Simulation summary

formula & space group & case & functional & remark & result \\
\hline
Zn₂La₂I & P6̄m2 & - & SCAN & - & heat of formation -0.86 eV atom⁻¹ \\
SnSe2 & I-42d & -1.5% uniaxial strain along [110] & DFT-r2SCAN & - & lowest q = 0 optical phonon frequency ν_opt (minus sign if imaginary) 43.08 1/cm \\
Na2MnSnS4 & I-4 & +2% biaxial strain in the (001) plane & DFT (LDA) & - & magnetic moment 0.00 μ_B/atom \\
ordered Si₀.₅Ge₀.₅O₂ & P1 & - & MACE-MPA-0 (machine-learned potential) & - & excess enthalpy over a mechanical mixture of C2 GeO₂ and C2 SiO₂ 11.86 meV atom⁻¹ \\
RbAg3Te2 & P-3m1 & -0.8% biaxial strain in the (0001) plane & rMS-RPBEl & - & E(ε) − E(0) 0.251 meV atom⁻¹; average in-plane stress (tensile positive) -0.115 GPa \\
Ca₃SbBr₃ & Pm3̄m & - & PET-MAD-S 1.6 (machine-learned potential) & - & shear modulus (VRH average) 22.05 GPa; E_Hill 53.53 GPa; elastic stiffness coefficient c11 76.15 GPa; elastic stiffness coefficient c12 8.71 GPa; elastic stiffness coefficient c44 16.48 GPa; isotropic Poisson ratio (VRH) 0.214 \\
Zn₂TiSb & P4/mmm & - & DFT-r2SCAN & - & cell volume per atom 17.1 Å³/atom \\
CaKCO₃F & P6̄m2 & - & r²SCANh & - & calculated minimum direct band gap 5.792 eV \\
WCrV₄ & P2/m & - & MACE-MPA-0 (machine-learned potential) & - & cell volume per atom 13.6 Å³/atom \\
InBN₂ & P4̄m2 & +1.5% uniaxial strain along [001] & mBEEF & - & calculated minimum direct band gap 1.014 eV \\
GaInS₂Se & Cmc2₁ & - & rVV10 & - & lowest q = 0 optical phonon frequency ν_opt (minus sign if imaginary) 36.40 1/cm \\
Co₂Rb₃CsO₄ & Amm2 & - & DFT-PBEsol & - & lowest q = 0 optical phonon frequency ν_opt (minus sign if imaginary) -65.43 1/cm \\
HfSr₂Te₄ & Pbam & - & DFT-r2SCAN & without LO-TO splitting & highest phonon wavenumber at q = 0 (without LO–TO splitting) 165 1/cm \\
CuPt₂B & P3̄m1 & - & HSE12s & doubtful: it relaxed to a cell whose proportions differ from the given one's by over 8% & calculated energy band gap 0.00 eV \\
Al₂K₂P₂S & C2/m & - & DFT-r2SCAN & - & lowest q = 0 optical phonon frequency ν_opt (minus sign if imaginary) 74.01 1/cm; lattice thermal conductivity (κxx + κyy + κzz)/3 at 300 K 2.823 W/m·K; mean phonon thermal conductivity κph at 300 K, excluding phonon-isotope scattering 2.832 W/m·K \\
Ti3S2Se4 & P-3m1 & - & r²SCAN+rVV10 & - & near-Fermi-level density of states (DOS, window half-width ≈ 0.2 eV) 0.236 states/eV per atom \\
nickel monoaluminide (NiAl) & Pmmn & - & DFT-HSE06 & - & lowest q = 0 optical phonon frequency ν_opt (minus sign if imaginary) 103.7 1/cm \\
SrAuCuSi2 & I-4m2 & -1.6% uniaxial strain along [001] & optB88-vdW & - & near-Fermi-level density of states (DOS, window half-width ≈ 0.2 eV) 0.323 states/eV per atom; E(ε) − E(0) 1.723 meV atom⁻¹; σ_uniaxial (tensile > 0) -1.800 GPa \\
carbon ditelluride (CTe₂) & R3̄c & - & optPBE-vdW & - & calculated minimum direct band gap 1.293 eV \\
InNi₂PdSb & P3m1 & at 10 GPa & DFT-HSE06 & - & near-Fermi-level density of states (DOS, window half-width ≈ 0.2 eV) 0.353 states/eV per atom \\
AuPdTi₄ & Cmmm & - & HISS & - & lowest q = 0 optical phonon frequency ν_opt (minus sign if imaginary) -52.50 1/cm \\
CuAsSe & Pnma & - & DFT-PBEsol & - & near-Fermi-level density of states (DOS, window half-width ≈ 0.4 eV) 0.159 states/eV per atom \\
WTa₃O₆ & R3 & - & DFT-HSE06 & - & near-Fermi-level density of states (DOS, window half-width ≈ 0.4 eV) 0.396 states/eV per atom \\
AgPdLaMg & R3m & - & DFT (LDA) & - & calculated energy band gap 0.00 eV \\
VTa₃Nb₂ & R3̄m & - & DFT-PBEsol & - & near-Fermi-level density of states (DOS, window half-width ≈ 0.4 eV) 1.157 states/eV per atom; shear modulus (VRH average) 53.78 GPa; E_Hill 147.8 GPa; largest normal-mode wavenumber at the simulation cell's Brillouin-zone center 327.6 1/cm; excess enthalpy over a mechanical mixture of Fd3̄m NbV₂ and Fd3̄m NbTa₂ 3.559 meV atom⁻¹; isotropic Poisson ratio (VRH) 0.374 \\
CaZnO2 & Cmcm & - & DFT-r2SCAN & - & cell volume per atom 12.4 Å³/atom \\
Ga₂Cu₂SeSTe₂ & C2 & - & vdW-DF3-opt2 & - & heat of formation -0.35 eV atom⁻¹ \\
Ta2CrMn2Co & C2/m & - & DFT-r2SCAN & - & lattice parameter a 8.049 Å; unit-cell parameter b 4.735 Å; c-axis lattice parameter 4.827 Å; mass density 12.50 g/cm³; average nearest-neighbor distance 2.482 Å; lattice parameter β (conventional cell) 122.7 ° \\
MoV₂TiO₆ & R3 & - & DFT-PBEsol & - & heat of formation -2.35 eV atom⁻¹ \\
Cd₂Mg₂NaP₃ & R3̄m & - & r²SCAN0 & - & calculated minimum direct band gap 2.375 eV \\
Ag₂CuScY₂O₆ & C2 & - & DFT-PBEsol & - & cell volume per atom 14.9 Å³/atom \\
Y₂TeSeF₂ & C2/m & +1% biaxial strain in the (010) plane & DFT-r2SCAN & - & E(ε) − E(0) 1.859 meV atom⁻¹; average in-plane stress (tensile positive) 1.290 GPa \\